[PBEsol] OSc6Sn2 (space group Fm-3m): ρ(300 K) = 85.3 μΩ·cm
[PBEsol] Nb2Ti (space group Fd-3m) (remark: doubtful): ρ(300 K) = 82.4 μΩ·cm
[PBEsol] As2HfNbSi2 (space group P4mm): ρ(300 K) = 19.6 μΩ·cm
[r²SCAN] TiPdIrAu (space group I-4m2): ρ(300 K) = 16.8 μΩ·cm
[PBEsol] B2HfV (space group Amm2): ρ(300 K) = 15.4 μΩ·cm
[PBEsol] Ge2Mo3SiTi3 (space group P-62m): ρ(300 K) = 104.5 μΩ·cm
[PBEsol] Ga3Y4Zn (space group P4/mmm): ρ(300 K) = 29.8 μΩ·cm
[PBEsol] CuInSn (space group P42/mmc): ρ(300 K) = 7.5 μΩ·cm
[r²SCAN] TiMo2Al2 (space group P4/mbm) (remark: doubtful): ρ(300 K) = 76.4 μΩ·cm
[PBEsol] Cu2Rh (space group I4/mmm): ρ(300 K) = 10.6 μΩ·cm
[r²SCAN] MoVC2 (space group P63/mmc): ρ(300 K) = 52.3 μΩ·cm
[r²SCAN] La3AgAl3Ge2 (space group P-62m): ρ(300 K) = 165.1 μΩ·cm
[PBEsol] ScPd5Si (space group P4/mmm): ρ(300 K) = 6.8 μΩ·cm
[r²SCAN] GeS2Sc4Si (space group I-4m2): ρ(300 K) = 24.7 μΩ·cm
[PBEsol] PdSi2Zr2 (space group P4/mbm): ρ(300 K) = 61.8 μΩ·cm
[PBEsol] CNTi3W (space group Imm2): ρ(300 K) = 34.2 μΩ·cm